{"compound": "WCl₆ (g) + 3 SiH₄ (g) = W (s) + 3 SiCl₂ (g) + 6 H₂ (g)", "method": "r2SCAN+rVV10//rev-vdW-DF2", "remark": "this method missed its lab check, putting depositions too far uphill", "ZPE-uncorrected reaction energy (electronic energies only) [eV]": 1.41, "ΔG at 200 °C with each gas at 1 bar [eV]": -2.20, "ΔG at 300 °C with each gas at 1 bar [eV]": -2.88, "ΔG at 400 °C with each gas at 1 bar [eV]": -3.57}
{"compound": "reaction TaH3Cp2(g) + 2 SiCl4(g) + 25/6 H2(g) → TaSi2(s) + 10/3 CH3CCH(g) + 8 HCl(g)", "method": "RPBE//rev-vdW-DF2", "remark": "this method missed its lab check, putting depositions too far uphill", "ZPE-uncorrected reaction energy (electronic energies only) [eV]": 8.39, "ΔG at 200 °C with each gas at 1 bar [eV]": 4.69, "ΔG at 300 °C with each gas at 1 bar [eV]": 3.91, "ΔG at 400 °C with each gas at 1 bar [eV]": 3.14}
{"compound": "reaction 11/5 Ti5Si3(s) + SiH2I2(g) → 19/10 Ti5Si4(s) + TiH2(s) + 1/2 TiI4(g)", "method": "r2SCAN+rVV10//rev-vdW-DF2", "remark": "this method missed its lab check, putting depositions too far uphill", "ZPE-uncorrected reaction energy (electronic energies only) [eV]": -2.76, "ΔG at 200 °C with each gas at 1 bar [eV]": -2.14, "ΔG at 300 °C with each gas at 1 bar [eV]": -2.02, "ΔG at 400 °C with each gas at 1 bar [eV]": -1.90}
{"compound": "the reaction Rh(CH2CHCHCH2)Cp(g) + 1/2 CH3OH(g) → Rh(s) + CpH(g) + CH2CHCHCH2(g) + 1/2 HCHO(g)", "method": "RPBE//rev-vdW-DF2", "remark": "this method missed its lab check, putting depositions too far uphill", "ZPE-uncorrected reaction energy (electronic energies only) [eV]": 0.33, "ΔG at 200 °C with each gas at 1 bar [eV]": -0.62, "ΔG at 300 °C with each gas at 1 bar [eV]": -0.80, "ΔG at 400 °C with each gas at 1 bar [eV]": -0.98}